Computed values

compound; symmetry; system; theory; remark; ionization energy [eV]
vacancy-ordered double perovskite Cs2TeBr6 (331) surface; -; top layer 2 Br (out of CsBr3), then CsBr (out of CsBr3) and Te, from the bulk band edges; HSE06; -; 6.62
FeTi2O10P2 (100) surface; P21/c; top layer a half layer of Fe, then O, from the bulk band edges; HSE06; -; 6.85
HgCd2S3; Cc; (33-1) surface, ending in HgCd2S3 over HgCd2S3, from the bulk band edges; r²SCAN+rVV10; -; 6.14
Ru2SrO6 (10-10) surface; P-31m; top layer 2 O, then Ru, from the bulk band edges; r2SCAN; -; 6.77
Ca3Ge2As4 (100) surface; P21/c; top layer Ca (out of CaGe), then a half layer of As, As, Ge (out of CaGe) and 2 Ca, from the bulk band edges; HSE06; -; 3.46
ZnAgPO4 (021) surface; P21/c; top layer ZnO, then AgO2, from the bulk band edges; r2SCAN; -; 6.43
ScSnTaO6; P42nm; (100) surface, ending in 3 O over ScSnTa, from the bulk band edges; HSE06; -; 8.90
Ga2MgO4 (100) surface; P4122; top layer a half layer of Ga2O4, then MgGa3O4, from the bulk band edges; r2SCAN; -; 7.96
Bi2BaO6 (011) surface; Fddd; top layer O, then O and Bi, from the bulk band edges; HSE06; -; 8.06
C13H14Cl2N2Pb; P21/m; (10-1) surface, ending in Pb over 2 H, from the bulk band edges; r²SCAN+rVV10; -; 5.43
ternary skutterudite Rh2Ge3Se3; R-3; (11-20) surface, ending in half a plane of Rh4Ge2Se2 over Ge2Se2, from the bulk band edges; HSE06; -; 4.71
NiLa2O3F2 (110) surface; Cccm; top layer F, then Ni, from the bulk band edges; r²SCAN+U; -; 5.21
melilite-type ZnSr2Ge2O7 (110) surface; -; top layer GeO, then 2 O, from the bulk band edges; r2SCAN; -; 6.78
BeSiAsP; Cc; (001) surface, ending in half a plane of AsP over BeSi, from the bulk band edges; HSE06; -; 6.02
LiLa4NiO8; Cmmm; (010) surface, ending in 2 O over 2 La, from the bulk band edges; r²SCAN+U; -; 4.80
PtAgTeO6 (001) surface; C2/c; top layer a half layer of Ag, then 3 O, from the bulk band edges; HSE06; -; 7.04
chalcopyrite ZnSiP2 (110) surface; -; top layer ZnSiP2, then ZnSiP2, from the bulk band edges; HSE06; -; 5.90
SrB2O4 (010) surface; Pbcn; top layer 2 O, then 2 B, from the bulk band edges; r2SCAN; -; 6.83
BaCr2P4O14 (01-1) surface; P-1; top layer O (out of CrO), then Cr (out of CrO) and O, from the bulk band edges; HSE06; -; 7.66
Cs2RbBiF6; Fm-3m; (110) surface, ending in 2 F over Cs2RbBiF2, from the bulk band edges; r2SCAN; -; 5.67
TaY3O7 (001) surface; Cmcm; top layer 2 O, then YTa, from the bulk band edges; r2SCAN; -; 6.05
Cd2Ba2Sb3 (001) surface; C2/m; top layer Ba, then Sb, from the bulk band edges; r²SCAN+rVV10; -; 3.16
painite (CaAl9ZrO18B); -; (11-20) surface plane, top layer a half layer of Ca2Zr2B2, then O, from the bulk band edges; HSE06; -; 7.33
NdCsP4O12 (10-1) surface; P21; top layer a half layer of O, then 2 O, a half layer of O and NdP, from the bulk band edges; HSE06; 4f levels left out; 9.07